Calculated properties

At the r²SCAN level, a (001)-oriented surface of monoclinic platinum boride (Pt₃B) (Cm, #8) shows a S adsorption energy with the functional used in this calculation of -0.98 eV.